Task: estimate the TM result for Na2KH3Cl6 (space group C2/m) (remark: doubtful).
Answer: hole mass (harmonic mean over directions) 1.358 m_e

Q: What does r2SCAN+rVV10 give for SnGeS3 (space group P21/c)?
A: The hole mass (harmonic mean over directions) is 0.690 m_e.

Task: estimate the mBEEF result for BaSr2Pb2Nb4O15 (space group P3m1) (remark: doubtful).
Answer: hole mass (harmonic mean over directions) 1.909 m_e

Task: estimate the r2SCAN+rVV10 result for Pb3SSeTe (space group P21/m).
Answer: hole mass (harmonic mean over directions) 0.347 m_e

Task: estimate the rev-vdW-DF2 result for SbSe2 (space group C2/m).
Answer: hole mass (harmonic mean over directions) 0.188 m_e

Q: What does r2SCAN+D4 give for an atomically thin sheet of Bi2Te3 (space group R3m) (N = 2 layers)?
A: The hole mass (harmonic mean over directions) is 0.582 m_e.

Task: estimate the DFT (r2SCAN) result for LiZrRhPb (space group F-43m) (remark: doubtful).
Answer: hole mass (harmonic mean over directions) 0.579 m_e

Q: What does DFT (r2SCAN) give for Cd3ZnMg4Te8 (space group C2)?
A: The hole mass (harmonic mean over directions) is 0.349 m_e and the energy of mixing from MgZnTe2 and MgCdTe2 in the I-42d structure is 3.302 meV/atom.

Q: What does DFT (LDA) give for InScYN3 (space group P4/nmm)?
A: The hole mass (harmonic mean over directions) is 0.375 m_e.

Q: What does r2SCAN+rVV10 give for Bi2PbTe2Se2 (space group P2/m)?
A: The hole mass (harmonic mean over directions) is 0.212 m_e and the energy of mixing from PbBi2Te4 and PbBi2Se4 in the R-3m structure is 23.94 meV/atom.

Task: estimate the EV93 result for AuAgRb2Cs2P2 (space group C2).
Answer: hole mass (harmonic mean over directions) 1.837 m_e

Q: What does DFT (r2SCAN) give for NiV2O6 (space group Amm2)?
A: The hole mass (harmonic mean over directions) is 1.705 m_e and the largest spin moment on one atom is 1.644 μB.